First-principles data

clean InN (10-10), reaction AlCl3(g) → AlCl2* + Cl* (dissociative adsorption; AlCl2 goes to the N atom and Cl to the In atom) at two top atoms that face each other across a trough (bare In and bare N), 1.61 nm² cell / transition-state theory on r2SCAN+rVV10 (remark: this method missed its lab check on barriers) / log10(k/s⁻¹) from the adsorbed state at 400 °C 9.2 / log10(k/s⁻¹) from the adsorbed state at 550 °C 9.7 / log10(k/s⁻¹) from the adsorbed state at 700 °C 10.1
α-cristobalite SiO2(101) surface with a single-silanol density of 4.9 nm⁻², reaction O-Si(OEt)3* → O-SiH(OEt)2* + MeCH=O (β-hydride elimination; following O-H* + Si(OEt)4 → O-Si(OEt)3* + EtOH; the grafted Si is bonded to one O of the surface), 1.63 nm² cell / transition-state theory on r2SCAN+rVV10 (remark: not checked against measurements) / log10(k/s⁻¹) at 100 °C -28.4 / log10(k/s⁻¹) at 200 °C -19.7 / log10(k/s⁻¹) at 300 °C -14.0 / log10(k/s⁻¹) at 400 °C -9.9